{"compound": "Mo4Ru6CoNi", "space_group": "Cm", "system": "+1.5% uniaxial strain along [001]", "method": "r2SCAN meta-GGA", "length of lattice vector a [Å]": 26.07, "b lattice parameter [Å]": 2.703, "c-axis length [Å]": 4.781, "crystal density [g cm⁻³]": 11.11, "average nearest-neighbor distance [Å]": 2.614, "shortest Ru–neighbor distance in the first coordination shell [Å]": 2.538}
{"compound": "Co3Ni2PdPt2", "space_group": "Pmmm, #47", "system": "+2.4% uniaxial strain along [001]", "method": "r2SCAN meta-GGA", "length of lattice vector a [Å]": 3.603, "b lattice parameter [Å]": 3.678, "c-axis length [Å]": 7.693, "crystal density [g cm⁻³]": 12.88, "average nearest-neighbor distance [Å]": 2.574, "shortest Pt–neighbor distance in the first coordination shell [Å]": 2.572}
{"compound": "Eu2Ge3Zn6", "space_group": "P-62m, #189", "method": "PBE+U", "length of lattice vector a [Å]": 7.752, "c-axis length [Å]": 4.257}
{"compound": "Mo2Te6W", "space_group": "P-6m2, #187", "method": "r2SCAN+rVV10", "length of lattice vector a [Å]": 3.544, "c-axis length [Å]": 22.05, "crystal density [g cm⁻³]": 7.903, "average nearest-neighbor distance [Å]": 2.724}